Calculated properties

Formula, Space group, System, Theory, Result
Be2Ga5P5Se2, Imm2, carriers: holes, HSE06, HSE06 hole effective mass along the lightest direction 0.15 m_0; maximum effective mass of holes over all directions with the HSE06 hybrid functional 36.78 m_0; assured valence-band density of states effective mass at the HSE06 level 0.77 m_0; valence band complexity factor N_v*K* from HSE06 3.2; assured hole Fermi surface complexity factor (HSE06) 3.2; HSE06 minimum direct VB1–VB2 splitting near the VBM 0.10 eV
CuAl3P2Se2, Pmc21, carriers: holes, HSE06, HSE06 hole effective mass along the lightest direction 0.36 m_0; maximum effective mass of holes over all directions with the HSE06 hybrid functional 26.16 m_0; assured valence-band density of states effective mass at the HSE06 level 1.38 m_0; valence band complexity factor N_v*K* from HSE06 2.1; assured hole Fermi surface complexity factor (HSE06) 2.1; HSE06 minimum direct VB1–VB2 splitting near the VBM 0.24 eV
ZnAl2As2Te, Cmc21, carriers: holes, HSE06, HSE06 hole effective mass along the lightest direction 0.30 m_0; maximum effective mass of holes over all directions with the HSE06 hybrid functional 1.12 m_0; assured valence-band density of states effective mass at the HSE06 level 0.46 m_0; valence band complexity factor N_v*K* from HSE06 0.9; assured hole Fermi surface complexity factor (HSE06) 0.9; HSE06 minimum direct VB1–VB2 splitting near the VBM 0.08 eV
CaBePF, R-3m, carriers: holes, HSE06, HSE06 hole effective mass along the lightest direction 0.54 m_0; assured valence-band density of states effective mass at the HSE06 level 1.67 m_0; valence band complexity factor N_v*K* from HSE06 3.0; assured hole Fermi surface complexity factor (HSE06) 3.0; HSE06 minimum direct VB1–VB2 splitting near the VBM 0.04 eV
Mg2Al2GeTe3, P21, carriers: holes, HSE06, HSE06 hole effective mass along the lightest direction 0.28 m_0; maximum effective mass of holes over all directions with the HSE06 hybrid functional 8.08 m_0; assured valence-band density of states effective mass at the HSE06 level 1.16 m_0; valence band complexity factor N_v*K* from HSE06 3.1; assured hole Fermi surface complexity factor (HSE06) 2.4; HSE06 minimum direct VB1–VB2 splitting near the VBM 0.21 eV